MgO (space group Fm-3m), (001) surface, 12.6 Å film by DFT (r2SCAN) => ⟨d_NN⟩ 2.092 angstrom, film thickness measured between the outermost atomic centers 10.54 angstrom, minimum interatomic distance 2.081 angstrom
WMo2CrN4 (11-20) surface (space group P-3m1, #164), 7.0 Å film by DFT (LDA) (remark: doubtful) => ⟨d_NN⟩ 2.020 angstrom, film thickness measured between the outermost atomic centers 5.479 angstrom, minimum interatomic distance 1.877 angstrom
SrZrO3 (strontium zirconium oxide) (space group Imma, #74) by DFT-PBE (remark: doubtful) => ⟨d_NN⟩ 2.188 angstrom, a 5.857 angstrom, b-axis length 8.224 angstrom, cell length c 5.865 angstrom
IrCoSi2 (001) surface (space group P21, #4), 18.5 Å film by DFT-PBE => ⟨d_NN⟩ 2.366 angstrom, film thickness measured between the outermost atomic centers 16.82 angstrom, minimum interatomic distance 2.298 angstrom
marcasite FeTe2 (space group Pnnm), (001) surface, 5.8 Å film by DFT-PBEsol (remark: doubtful) => ⟨d_NN⟩ 2.372 angstrom, film thickness measured between the outermost atomic centers 3.808 angstrom, minimum interatomic distance 2.328 angstrom
TiW4 (010) surface (space group Fmmm, #69), 6.7 Å film by DFT-PBEsol => ⟨d_NN⟩ 2.681 angstrom, film thickness measured between the outermost atomic centers 4.570 angstrom, minimum interatomic distance 2.657 angstrom
CoNiSi2 (space group Pmn21), (100) surface, 4.7 Å film by DFT-PBE => ⟨d_NN⟩ 2.244 angstrom, film thickness measured between the outermost atomic centers 3.059 angstrom, minimum interatomic distance 2.226 angstrom
hcp ruthenium metal (0001) surface (space group P63/mmc, #194), 4.3 Å film by DFT-PBE => ⟨d_NN⟩ 2.528 angstrom, film thickness measured between the outermost atomic centers 1.981 angstrom, minimum interatomic distance 2.528 angstrom
InAl2Sb3 (100) surface (space group Imm2, #44), 4.4 Å film by DFT (r2SCAN) => ⟨d_NN⟩ 2.653 angstrom, film thickness measured between the outermost atomic centers 2.814 angstrom, minimum interatomic distance 2.618 angstrom
MoN (molybdenum mononitride) (space group P63/mmc, #194), (11-20) face, 7.1 Å film by DFT (LDA) => ⟨d_NN⟩ 2.078 angstrom, film thickness measured between the outermost atomic centers 5.506 angstrom, minimum interatomic distance 2.022 angstrom
BaCo2As2 (space group I4/mmm), (101) surface, 7.4 Å film by DFT-PBEsol => ⟨d_NN⟩ 2.458 angstrom, film thickness measured between the outermost atomic centers 6.255 angstrom, minimum interatomic distance 2.230 angstrom
TiGe2O6 (001) surface (space group C2, #5), 5.8 Å film by DFT-PBEsol => ⟨d_NN⟩ 1.744 angstrom, film thickness measured between the outermost atomic centers 2.933 angstrom, minimum interatomic distance 1.716 angstrom
PbSe (lead(II) selenide) (space group Cmcm, #63), 2D sheet, 4 layers by rev-vdW-DF2 => ⟨d_NN⟩ 2.841 angstrom, separation of the outermost nuclei along the surface normal 20.85 angstrom, average interlayer distance d 6.002 angstrom
WNbO4 (010) surface (space group Cmmm, #65), 10.6 Å film by DFT-PBEsol => ⟨d_NN⟩ 1.955 angstrom, film thickness measured between the outermost atomic centers 9.896 angstrom, minimum interatomic distance 1.891 angstrom
In2AlP3 (010) surface (space group Cc, #9), 6.1 Å film by DFT-PBEsol => ⟨d_NN⟩ 2.401 angstrom, film thickness measured between the outermost atomic centers 4.572 angstrom, minimum interatomic distance 2.330 angstrom
AuCuAl4 (110) surface (space group Cmme, #67), 11.0 Å film by DFT-PBEsol => ⟨d_NN⟩ 2.522 angstrom, film thickness measured between the outermost atomic centers 9.383 angstrom, minimum interatomic distance 2.431 angstrom
ordered Ta2Se0.5S0.5 (110) surface (space group P4mm, #99), 7.1 Å film by DFT-PBEsol => ⟨d_NN⟩ 2.569 angstrom, film thickness measured between the outermost atomic centers 5.382 angstrom, minimum interatomic distance 2.454 angstrom
NbMoS4 (space group Cm), sheet, 3 layers by PBE+D3(BJ) => ⟨d_NN⟩ 2.417 angstrom, separation of the outermost nuclei along the surface normal 14.90 angstrom, average interlayer distance d 5.876 angstrom
Ru3Ga (100) surface (space group I4/mmm, #139), 7.4 Å film by DFT (r2SCAN) => ⟨d_NN⟩ 2.551 angstrom, film thickness measured between the outermost atomic centers 5.816 angstrom, minimum interatomic distance 2.508 angstrom
NaHg (001) surface (space group Cmcm, #63), 8.0 Å film by DFT-PBE => ⟨d_NN⟩ 3.140 angstrom, film thickness measured between the outermost atomic centers 5.596 angstrom, minimum interatomic distance 3.051 angstrom
Mg2SnSiN4 (100) surface (space group I-4, #82), 4.7 Å film by DFT-PBEsol => ⟨d_NN⟩ 1.898 angstrom, film thickness measured between the outermost atomic centers 2.517 angstrom, minimum interatomic distance 1.749 angstrom
Mn2NiZn (110) surface (space group P4/mmm, #123), 8.2 Å film by DFT-PBEsol => ⟨d_NN⟩ 2.457 angstrom, film thickness measured between the outermost atomic centers 6.301 angstrom, minimum interatomic distance 2.363 angstrom
GaTe (space group R3m), sheet, 4 layers by PBE+D3(BJ) => ⟨d_NN⟩ 2.562 angstrom, separation of the outermost nuclei along the surface normal 29.90 angstrom, average interlayer distance d 8.298 angstrom
YSc2InAlN5 (space group Imm2), (010) surface, 9.2 Å film by DFT (r2SCAN) => ⟨d_NN⟩ 2.183 angstrom, film thickness measured between the outermost atomic centers 7.085 angstrom, minimum interatomic distance 2.020 angstrom
Fe3Co (010) surface (space group Cmmm, #65), 8.1 Å film by DFT-PBE => ⟨d_NN⟩ 2.425 angstrom, film thickness measured between the outermost atomic centers 6.077 angstrom, minimum interatomic distance 2.370 angstrom
TiGeSi (001) surface (space group C2/c, #15), 6.5 Å film by DFT-PBEsol => ⟨d_NN⟩ 2.569 angstrom, film thickness measured between the outermost atomic centers 4.656 angstrom, minimum interatomic distance 2.482 angstrom
ordered Cd0.5Hg0.5S (11-20) surface (space group R3m, #160), 8.4 Å film by DFT-PBE => ⟨d_NN⟩ 2.508 angstrom, film thickness measured between the outermost atomic centers 6.778 angstrom, minimum interatomic distance 2.488 angstrom
Pb5Se3Te2 (space group C2/m), (110) surface, 8.3 Å film by DFT-PBEsol => ⟨d_NN⟩ 2.907 angstrom, film thickness measured between the outermost atomic centers 7.742 angstrom, minimum interatomic distance 2.770 angstrom
HfTiGeSi3 (100) surface (space group C2, #5), 8.6 Å film by DFT (r2SCAN) => ⟨d_NN⟩ 2.524 angstrom, film thickness measured between the outermost atomic centers 6.812 angstrom, minimum interatomic distance 2.400 angstrom
CsI (space group Fm-3m), (001) surface, 11.5 Å film by DFT-PBEsol => ⟨d_NN⟩ 3.795 angstrom, film thickness measured between the outermost atomic centers 7.624 angstrom, minimum interatomic distance 3.778 angstrom
TiCu2Al (110) surface (space group P4mm, #99), 8.3 Å film by DFT-PBE => ⟨d_NN⟩ 2.508 angstrom, film thickness measured between the outermost atomic centers 6.535 angstrom, minimum interatomic distance 2.485 angstrom
NbP (niobium phosphide) (space group I41md, #109), (100) face, 10.0 Å film by DFT-PBEsol => ⟨d_NN⟩ 2.463 angstrom, film thickness measured between the outermost atomic centers 8.406 angstrom, minimum interatomic distance 2.381 angstrom